First-principles data

Formula, Space group, Theory, Remark, SnGeF4–PbGeF4 mixing energy (P21 endmembers as reference) [meV atom⁻¹]
SnPbGe2F8, P1, r2SCAN+rVV10, doubtful: the cell and its end members may not have kept one structure, -0.210